Computed values

Sr$_{5}$Tl$_{3}$ [No. 140], face: (0 0 1), rich: Sr | r²SCAN+rVV10 | E$_{surf}$ of the energetically preferred (001) termination in the Sr-rich limit: 0.39 J/m2